According to PBE0-D3(BJ)//ωB97X-D3(BJ), the reaction AlH₃(CO)(g) + e⁻ → AlH₃⁻(g) + CO⁺(g) + e⁻ (remark: not checked against measurements) has a thermochemical reaction threshold ΔE(0 K) of 14.01 eV.
According to PBE0-D3(BJ)//ωB97X-D3(BJ), the gas-phase dissociative ionization e⁻ + Ru(allyl)2 → Ru(allyl)⁺ + allyl + 2 e⁻ (remark: not checked against measurements; a ground state's spin is unsure) has a thermochemical reaction threshold ΔE(0 K) of 9.55 eV.
At the ωB97M-V//ωB97X-D3(BJ) level, the gas-phase electron-impact dissociative ionization e + Sn(O)H → SnO⁺ + H + 2e (remark: not checked against measurements) shows a thermochemical reaction threshold ΔE(0 K) of 10.27 eV.
At the ωB97M-V//ωB97X-D3(BJ) level, the gas-phase dissociative electron attachment e⁻ + HfCp2Me2 → HfCp2Me + CH3⁻ (remark: not checked against measurements) shows a thermochemical reaction threshold ΔE(0 K) of 2.90 eV.
According to ωB97M-V//ωB97X-D3(BJ), the gas-phase dissociative electron attachment e⁻ + MoCl4(NEt2) → MoCl4⁻ + NEt2 (remark: not checked against measurements) has a thermochemical reaction threshold ΔE(0 K) of -1.17 eV.
At the ωB97M-V//ωB97X-D3(BJ) level, the gas-phase dissociative ionization e⁻ + SnCl2(OMe2) → SnCl(OMe2) + Cl⁺ + 2 e⁻ (remark: not checked against measurements) shows a thermochemical reaction threshold ΔE(0 K) of 17.12 eV.
At the B2GP-PLYP-D3(BJ)//ωB97X-D3(BJ) level, the gas-phase dissociative ionization e⁻ + HfF4(NCMe) → HfF4⁺ + MeCN + 2 e⁻ (NCMe: acetonitrile) (remark: not checked against measurements) shows a thermochemical reaction threshold ΔE(0 K) of 15.12 eV.
According to PBE0-D3(BJ)//ωB97X-D3(BJ), the gas-phase dissociative ionization e⁻ + As(iPr)Cl2 → AsCl2⁺ + iPr + 2 e⁻ (remark: not checked against measurements) has a thermochemical reaction threshold ΔE(0 K) of 11.08 eV.